First-principles data

orthorhombic MgGa₂SiN₄ (No. 25)
functional: PBEsol
shear modulus (Hill average): 97.10 GPa
Young's modulus (Hill average): 246.0 GPa
Poisson's ratio (Hill average): 0.267
longitudinal speed of sound in a polycrystal: 8.106 km/s
transverse speed of sound in a polycrystal: 4.572 km/s

orthorhombic Ga₃AlO₆ (No. 36)
functional: rSCAN
remark: doubtful: it includes the strain energy of another functional's geometry
formation energy: -2.3 eV/atom

tetragonal TaNbCo₂Al₄ (No. 115)
functional: r²SCAN
formation energy: -0.2 eV/atom

Li7Cu (Cmmm), on the lattice of Ag7Cu
functional: HSE06
density of states within about 0.2 eV of the Fermi level: 0.364 states/eV per atom

trigonal BaSnV₂O₈ (No. 164)
functional: HSE12
theoretical smallest direct gap: 5.414 eV

cubic PtRh₃Al₄ (No. 229)
functional: r²SCAN
volume: 14 Å³/atom

OII-HfO₂, uniaxial [010] strain of +2%
functional: BEEF-vdW
median energy of the optical transitions: 8.494 eV
energy relative to the unstrained cell: 2.857 meV/atom
uniaxial stress, positive in tension: 4.742 GPa

Sn2HfGeO6 (R3)
functional: rev-vdW-DF2
formation energy: -2.2 eV/atom